In5GaP5As (P3m1) (+1% biaxial strain in the (11-20) plane) was studied in PET-OMat-S (machine-learned potential), where its lowest optical phonon at the zone centre (negative if imaginary) equals 32.83 cm⁻¹. Within GGA-PBEsol, CdAg (I4<sub>1</sub>/amd) is found to have a resistivity times mean free path, ρλ (along c) of 10.16 10⁻¹⁶ Ω m². CsTlO<sub>2</sub> (R-3m) was studied in GGA-PBEsol (remark: doubtful), where its mean electronic relative permittivity equals 5.685 and its long-wavelength refractive index (mean over directions) equals 2.384. Within r2SCAN+D3(BJ), NaGaO<sub>2</sub> (I-42d) is found to have a static dielectric constant of 7.1. Within HSE12s, NbRuSi<sub>2</sub> (P4/nmm) is found to have a lowest optical phonon at the zone centre (negative if imaginary) of 123.3 cm⁻¹. MoZr2TiN4 (Pmm2) was studied in GGA-PBEsol, where its formation energy equals -1.50 eV per atom. TaNbCo<sub>4</sub>Al<sub>6</sub> (I4/mmm) was studied in HSE06, where its density of states within about 0.4 eV of the Fermi level equals 0.312 states/eV per atom. Within optB86b-vdW, Rb2BaThSe4 (P2/m) is found to have a formation energy of -1.74 eV per atom. Within r²SCAN, ordered SrTe<sub>0.25</sub>Se<sub>0.75</sub> (R-3m) (remark: without LO-TO splitting) is found to have a highest zone-center phonon frequency of 186 cm⁻¹. Within HSE06+BSE, LiZn<sub>2</sub>GaO<sub>4</sub> (I-42m) is found to have a refractive index at 589 nm with excitons of 1.986. Within MEAM (force field), MnFe<sub>2</sub>Co<sub>3</sub> (P4/mmm) (remark: without LO-TO splitting) is found to have a highest zone-center phonon frequency of 288 cm⁻¹. Within PET-OMAD-S (machine-learned potential), In<sub>2</sub>SnPb (I-4m2) (remark: doubtful: it relaxed to a cell whose proportions differ from the given one's by over 8%) is found to have a lowest optical phonon at the zone centre (negative if imaginary) of 47.78 cm⁻¹. Within EAM (force field), FeNi<sub>7</sub> (Fm-3m) (remark: without LO-TO splitting) is found to have a highest zone-center phonon frequency of 319 cm⁻¹. RbNaTa<sub>2</sub>O<sub>6</sub> (Fm-3m) was studied in MACE-MPA-0+D3(BJ) (machine-learned potential) (remark: without LO-TO splitting), where its highest zone-center phonon frequency equals 913 cm⁻¹. Within PET-OMat-S (machine-learned potential), TiGeO<sub>4</sub> (I-4m2) (-3% biaxial strain in the (001) plane) is found to have an energy relative to the unstrained cell of 17.40 meV/atom and a mean in-plane stress, positive in tension of -8.490 GPa. Within r2SCAN+D3(BJ), YLu3C2F4 (Cm) is found to have a mean electronic relative permittivity of 5.790 and a long-wavelength refractive index (mean over directions) of 2.406.